With r2SCAN+rVV10, we obtain for the band of the Si-O stretch of O bonded to Hf and Si (mixed with the Hf-O stretch of O bonded to Hf and Si; motion of the slab's own bonds; one mode per cell) at the reacting site after the step O-H* + HfCp(NMe2)3 → O-Hf(C5H5)(NMe2)2* + HNMe2 on low-cristobalite SiO<sub>2</sub>(101) (single-silanol coverage: 4.9 nm⁻²) (supercell cross-section 1.6 nm²) (remark: such values missed their lab check in r2SCAN+rVV10; the product may have lower forms) an ω<sub>harm</sub> of 1057 cm-1 and an ω<sub>harm</sub> (D in place of H) of 1056 cm-1. Calculations on the band of the wag of NH2 bonded to Si (mixed with the Si-N stretch of NH2 bonded to Si; 2 modes per cell) at the reacting site after the step N-H* + HfCl4 → N-HfCl3* + HCl on (NH<sub>2</sub> + H)/Si(100)-(2×1) with one pair on every dimer and all pairs oriented alike along the row (supercell cross-section 1.2 nm²) with PBEsol (remark: the product may have lower forms) yield an intensity-weighted ⟨ν̃_harm⟩ of 495 cm-1.